Computed values

Calculations on rocksalt LaSb (Fm3̄m, no. 225) with r2SCAN+rVV10 yield an ε1 at 633 nm of 9.1 and an optical dielectric constant (imaginary part, 633 nm) of 9.0.
Calculations on LaMgPt₂Si₂ (P3̄m1, no. 164) with r2SCAN yield an ε1 at 633 nm of 0.90 and an optical dielectric constant (imaginary part, 633 nm) of 10.
With r2SCAN, we obtain for Nb2S (C2/m) an ε1 at 633 nm of 0.61 and an optical dielectric constant (imaginary part, 633 nm) of 22.
Calculations on Pd8TeSe2 (C2/m) with r2SCAN yield an ε1 at 633 nm of -3.2 and an optical dielectric constant (imaginary part, 633 nm) of 17.
Calculations on B₃Ru₂ (P6₃/mmc, no. 194) with r2SCAN yield an ε1 at 633 nm of 7.9 and an optical dielectric constant (imaginary part, 633 nm) of 12.
Calculations on Ag₃Sb (Pmmn, no. 59) with r2SCAN yield an ε1 at 633 nm of 2.0 and an optical dielectric constant (imaginary part, 633 nm) of 28.
With r2SCAN, we obtain for CaIn₃Sn (Cmcm, no. 63) an ε1 at 633 nm of -11 and an optical dielectric constant (imaginary part, 633 nm) of 29.
Calculations on S₅SiY₆ (C2/m, no. 12) with r2SCAN yield an ε1 at 633 nm of -0.15 and an optical dielectric constant (imaginary part, 633 nm) of 1.8.
Calculations on AlCoY₂ (P4/mmm, no. 123) with r2SCAN yield an ε1 at 633 nm of 7.7 and an optical dielectric constant (imaginary part, 633 nm) of 21.
Calculations on Y5Ni2Te (I4/mcm) with r2SCAN yield an ε1 at 633 nm of -0.25 and an optical dielectric constant (imaginary part, 633 nm) of 14.
Calculations on Hf₅N₅O₂ (C2/m, no. 12) with r2SCAN yield an ε1 at 633 nm of 5.4 and an optical dielectric constant (imaginary part, 633 nm) of 3.5.
Calculations on AlAuCu₂Sc₄ (R3̄m, no. 166) with r2SCAN yield an ε1 at 633 nm of -0.20 and an optical dielectric constant (imaginary part, 633 nm) of 13.
With r2SCAN, we obtain for HfN₃Zr₅ (Cmmm, no. 65) an ε1 at 633 nm of 2.7 and an optical dielectric constant (imaginary part, 633 nm) of 14.
With r2SCAN, we obtain for HfIn₄Mg₂ (Cmmm, no. 65) an ε1 at 633 nm of -6.6 and an optical dielectric constant (imaginary part, 633 nm) of 21.
With r2SCAN, we obtain for GePd₈Sb₂ (Immm, no. 71) an ε1 at 633 nm of -6.7 and an optical dielectric constant (imaginary part, 633 nm) of 19.
With r2SCAN, we obtain for Cu₂Ge₄HfTa (P4mm, no. 99) an ε1 at 633 nm of 2.2 and an optical dielectric constant (imaginary part, 633 nm) of 29.
With r2SCAN, we obtain for Sr2Ni2In (Immm) an ε1 at 633 nm of -4.2 and an optical dielectric constant (imaginary part, 633 nm) of 15.
Calculations on GaMg₂Pd₂Sc (Pmc2₁, no. 26) with r2SCAN yield an ε1 at 633 nm of -9.0 and an optical dielectric constant (imaginary part, 633 nm) of 18.
With r2SCAN, we obtain for Al₃Au₂Ba₃ (Cmcm, no. 63) an ε1 at 633 nm of -0.48 and an optical dielectric constant (imaginary part, 633 nm) of 10.
With r2SCAN, we obtain for C₄HfScTa₂ (P2/m, no. 10) an ε1 at 633 nm of 8.7 and an optical dielectric constant (imaginary part, 633 nm) of 10.
With r2SCAN, we obtain for Ga₃Sr₂Zn₂ (C2/m, no. 12) an ε1 at 633 nm of -2.8 and an optical dielectric constant (imaginary part, 633 nm) of 16.
With r2SCAN, we obtain for CrHfV (Imma, no. 74) an ε1 at 633 nm of -7.4 and an optical dielectric constant (imaginary part, 633 nm) of 34.
With r2SCAN, we obtain for Ga₃PtSc₄ (Pmm2, no. 25) an ε1 at 633 nm of -4.6 and an optical dielectric constant (imaginary part, 633 nm) of 15.
With r2SCAN, we obtain for Cu₂GaPt₅ (Pbam, no. 55) an ε1 at 633 nm of -13 and an optical dielectric constant (imaginary part, 633 nm) of 20.
Calculations on Ba₂CuRh (P6₃/mmc, no. 194) with r2SCAN+rVV10 yield an ε1 at 633 nm of 2.3 and an optical dielectric constant (imaginary part, 633 nm) of 11.
Calculations on La5Ag4Au (P4/mmm) with r2SCAN yield an ε1 at 633 nm of -2.6 and an optical dielectric constant (imaginary part, 633 nm) of 13.
Calculations on Cu₃Se₄W (P4̄3m, no. 215) with r2SCAN yield an ε1 at 633 nm of 13 and an optical dielectric constant (imaginary part, 633 nm) of 2.7.
Calculations on BaZn2F7 (Cmmm) with r2SCAN yield an ε1 at 633 nm of 0.82 and an optical dielectric constant (imaginary part, 633 nm) of 0.78.
With r2SCAN, we obtain for InMg₂Pt (P4/mmm, no. 123) an ε1 at 633 nm of -21 and an optical dielectric constant (imaginary part, 633 nm) of 15.
With r2SCAN, we obtain for MgPtSc (Pnma, no. 62) an ε1 at 633 nm of -7.7 and an optical dielectric constant (imaginary part, 633 nm) of 17.
Calculations on InNb₆Sn (Pm3̄, no. 200) with r2SCAN yield an ε1 at 633 nm of -2.2 and an optical dielectric constant (imaginary part, 633 nm) of 27.
With r2SCAN, we obtain for Co₃LaNi₂ (P6/mmm, no. 191) an ε1 at 633 nm of -4.2 and an optical dielectric constant (imaginary part, 633 nm) of 23.